Task: estimate the HSE06 hybrid DFT result for Zr2CuH2 [I4/mmm, #139] (remark: doubtful: it relaxed to a cell whose proportions differ from the given one's by over 8%).
Answer: computed bandgap 0.00 eV

Task: estimate the r2SCAN+rVV10 result for CsKIn2Pb2 [P4mm] (+3.38% shear strain between [100] and [001]).
Answer: strain-induced change in total energy 0.634 meV/atom and shearing stress 0.166 GPa

Task: estimate the PET-OMat-S (machine-learned potential) result for Zr3Co4Ge4 [Immm, #71] ((001)-plane biaxial strain: -1.6%).
Answer: strain-induced change in total energy 8.343 meV/atom and mean in-plane stress σ∥ (positive = tensile) -5.669 GPa

Task: estimate the DFT (PBEsol) result for Ag4Cd [Immm, #71] (constrained to the Ag4Zn lattice).
Answer: density of electronic states g(E) within roughly 0.2 eV on either side of the Fermi level 0.266 states/eV per atom

Q: What does WC give for PtPd3 [Cmmm, #65]?
A: The V/N is 14.8 Å3/atom.

Task: estimate the r2SCAN meta-GGA result for CaPN [P21/m, #11].
Answer: polycrystalline shear modulus in the Voigt-Reuss-Hill approximation 45.35 GPa, Young's modulus (Voigt–Reuss–Hill average) 114.0 GPa, Hill-averaged Poisson ratio 0.258, speed of sound (longitudinal, polycrystalline) 7.010 km/s, S-wave velocity of the polycrystalline material 4.006 km/s and Debye characteristic temperature from elastic data 518.9 K

Task: estimate the DFT (PBEsol) result for CoNiTe2O2 [P4mm] (remark: doubtful: the cell and its end members may not have kept one structure).
Answer: energy of mixing ΔE_mix (reference states: NiTeO and CoTeO, both in space group P4/nmm) -39.20 meV/atom

Task: estimate the DFT-LDA result for SrSiAsP [I212121, #24] (remark: doubtful: it includes the strain energy of another functional's geometry).
Answer: formation energy per atom -0.67 eV atom⁻¹

Task: estimate the r2SCAN+D3(BJ) result for 1T-HfS2 [P-3m1] (at 2 GPa).
Answer: softest optical mode frequency at q = 0 (negative if unstable) 166.4 cm⁻¹, average lattice thermal conductivity at 300 K 15.75 W/(m K), basal-plane (⊥ c) lattice thermal conductivity at T = 300 K 20.87 W/(m K), c-axis κ_lat at 300 K 5.519 W/(m K) and lattice thermal conductivity (κxx + κyy + κzz)/3 at 300 K with one isotope per element 15.91 W/(m K)

Task: estimate the HSE06 hybrid DFT result for AgZrSe2 [P-3m1].
Answer: bulk modulus B 74 GPa

Q: What does HSE06 hybrid DFT give for Cu3InAl2 [P4/mmm, #123]?
A: The density of electronic states g(E) within roughly 0.2 eV on either side of the Fermi level is 0.224 states/eV per atom.

Q: What does AK13 give for In2AlP2As [Cm, #8]?
A: The electron effective mass m* is 0.17 m_0.

Task: estimate the HSE06 hybrid DFT result for SiGe [Cm, #8].
Answer: computed direct gap Eg,dir 1.556 eV

Task: estimate the GFN1-xTB (tight binding) result for GeSi2 [I-4m2, #119] ((001)-plane biaxial strain: -3%) (remark: doubtful: the gap is so narrow that the bands may be crossed or inverted).
Answer: computed direct gap Eg,dir 0.664 eV

Q: What does HSE06 hybrid DFT give for Ti4Ru3In [P4/mmm]?
A: The density of electronic states g(E) within roughly 0.2 eV on either side of the Fermi level is 0.335 states/eV per atom.

Q: What does DFT (PBEsol) give for PtTe2 (platinum ditelluride) [P-3m1, #164]?
A: The density of electronic states g(E) within roughly 0.2 eV on either side of the Fermi level is 0.417 states/eV per atom and the Fermi-surface average of vF is 5.803 10⁵ m/s.

Q: What does optB88-vdW give for CuPbBi [F-43m, #216]?
A: The softest optical mode frequency at q = 0 (negative if unstable) is 60.12 cm⁻¹.

Task: estimate the GW (G₀W₀@HSE06) result for ScAlN2 [P3m1] (at 5 GPa).
Answer: computed bandgap 4.91 eV

Q: What does SCAN+rVV10 give for Na2Zn2GeSn [P-6m2]?
A: The formation energy per atom is -0.09 eV atom⁻¹.

Task: estimate the mTASK result for Zn2Mg2SeTe3 [R3m, #160].
Answer: computed bandgap 3.11 eV

Q: What does SOGGA give for Cu3Zn2Al [Cmmm, #65]?
A: The formation energy per atom is -0.16 eV atom⁻¹.

Q: What does vdW-DF give for Mg6S5Te [Cm]?
A: The computed bandgap is 2.07 eV.

Q: What does DD-r2SCANH give for AlB2N3 [Imm2]?
A: The computed direct gap Eg,dir is 5.558 eV.

Task: estimate the DFT-LDA result for Ca4PBiBrCl [P2/m, #10].
Answer: formation energy per atom -1.58 eV atom⁻¹

Task: estimate the r2SCAN meta-GGA result for ZrN [P-62m].
Answer: softest optical mode frequency at q = 0 (negative if unstable) 133.9 cm⁻¹

Task: estimate the DFT (PBEsol) result for Pd3Au [I4/mmm] (remark: without LO-TO splitting).
Answer: top zone-centre optical mode 211 cm⁻¹

Task: estimate the HSE06 hybrid DFT result for TaW2 [Cmme, #67] (remark: doubtful: it includes the strain energy of another functional's geometry).
Answer: formation energy per atom -0.03 eV atom⁻¹

Q: What does DFT (PBEsol) give for SrYPt2Zn [F222, #22]?
A: The density of electronic states g(E) within roughly 0.4 eV on either side of the Fermi level is 0.499 states/eV per atom and the highest Γ-point phonon frequency of the simulation cell is 208.7 cm⁻¹.

Q: What does r2SCAN meta-GGA give for Cs2KNaOAt2 [Immm, #71]?
A: The V/N is 40.0 Å3/atom.

Task: estimate the PET-OMAD-S (machine-learned potential) result for Ag3NbS4 [I-43m, #217].
Answer: formation energy per atom -0.31 eV atom⁻¹

Task: estimate the r2SCAN meta-GGA result for CaCo2Ge2 [I4/mmm, #139].
Answer: computed bandgap 0.00 eV

Q: What does DFT (PBEsol) give for Cu (copper)?
A: The λep is 0.119 and the mean free path of electrons at 300 K is 41.10 nm.
Experimentally, Cu (Fm-3m) has an electron–phonon coupling constant of 0.08 (femtosecond pump-probe reflectivity).